MS0 gives an Au atom occupying a Zn lattice site (site 2 of 2) in Ti12AgZn3 in P4/mmm, No. 123 (substitution level 1/6) a density of electronic states g(E) within roughly 0.4 eV on either side of the Fermi level of 1.229 states/eV per atom. rMS-RPBEl gives Y7RuI12 in R-3, No. 148 a density of electronic states g(E) within roughly 0.4 eV on either side of the Fermi level of 0.436 states/eV per atom, a spin polarization near E_F of -17.05 % and a maximum site-projected spin moment of 0.095 μ_B. DFT-HSE06 gives a neutral He interstitial in PtAl8 in I4/mmm, No. 139 (27-site supercell) a density of electronic states g(E) within roughly 0.4 eV on either side of the Fermi level of 0.295 states/eV per atom. vdW-DF3-opt2 gives an As atom occupying a Se lattice site (site 2 of 3) in TiMoSe3Te in P3m1, No. 156 (substitution level 1/12) a density of electronic states g(E) within roughly 0.4 eV on either side of the Fermi level of 0.525 states/eV per atom. rVV10 predicts that a neutral vacancy on the S sublattice (site 1 of 2) in TiMo3S2Te6 in P3m1, No. 156 (36-site supercell) has a density of electronic states g(E) within roughly 0.4 eV on either side of the Fermi level of 0.495 states/eV per atom. DFT-PBEsol predicts that RhCoAl2 in Fm-3m, No. 225 has a density of electronic states g(E) within roughly 0.4 eV on either side of the Fermi level of 0.414 states/eV per atom. DFT (LDA) predicts that a Sn atom occupying an In lattice site (site 1 of 2) in In2Al4N3P3 in P1, No. 1 (substitution level 1/4) has a density of electronic states g(E) within roughly 0.4 eV on either side of the Fermi level of 0.146 states/eV per atom. DFT-PBEsol predicts that Al substituting for Mg in SrMg2Rh2 in I4/mmm (1 in 10) has a density of electronic states g(E) within roughly 0.4 eV on either side of the Fermi level of 0.431 states/eV per atom. vdW-DF-C09 predicts that Bi4SeS2 in C2/m, No. 12 has a density of electronic states g(E) within roughly 0.4 eV on either side of the Fermi level of 0.198 states/eV per atom. DFT-r2SCAN predicts that neutral interstitial As in Ga6AlAsSb6 in R3m, No. 160 (42-site supercell) has a density of electronic states g(E) within roughly 0.4 eV on either side of the Fermi level of 0.125 states/eV per atom. DFT (LDA) gives Sc4SiTe3 in I4/mmm, No. 139 a density of electronic states g(E) within roughly 0.4 eV on either side of the Fermi level of 0.477 states/eV per atom. r2SCAN+D3(BJ)-ATM gives a Ta atom occupying a W lattice site (site 1 of 3) in NbW3Se7Te in P3m1, No. 156 (substitution level 1/9) a density of electronic states g(E) within roughly 0.4 eV on either side of the Fermi level of 0.339 states/eV per atom.